Simulation summary

Calculations on WPI (#187) with PBE (remark: doubtful: it includes the strain energy of another functional's geometry) yield a formation energy of 0.4 eV per atom.
Calculations on B2NAs (P-6m2) with rev-vdW-DF2 yield a formation energy of 0.7 eV per atom.
With SevenNet-l3i5 (machine-learned potential), we obtain for HfZrGe2O8 (Cm) a formation energy of -2.5 eV per atom.
Calculations on WC-type molybdenum mononitride with PBEsol yield a formation energy of -0.5 eV per atom. In experiments on MoN (phase not stated), the formation enthalpy is -0.369 eV/atom.
With BLYP, we obtain for Co3Cu3Sb2 (#115) (remark: doubtful: it includes the strain energy of another functional's geometry) a formation energy of 0.4 eV per atom.
Calculations on In2Al2PAs3 (Pm) with r2SCAN (remark: doubtful: it includes the strain energy of another functional's geometry) yield a formation energy of -0.5 eV per atom.
With LDA, we obtain for WSTe (#187) a formation energy of -0.5 eV per atom.
With optB88-vdW, we obtain for ordered Mg0.5Cd0.5S (#122) a formation energy of -1.2 eV per atom.
Calculations on ErCo6Ga6 (Immm) with PBE yield a formation energy of -0.3 eV per atom.
Calculations on SnWS2Se2 (#187) with PBE+D3(BJ) yield a formation energy of -0.4 eV per atom.
Calculations on ordered Ge0.375Si0.625 (#156) with PBEsol yield a formation energy of 0.0 eV per atom.
Calculations on SnSiO4 (C2) with PBEsol yield a formation energy of -2.1 eV per atom.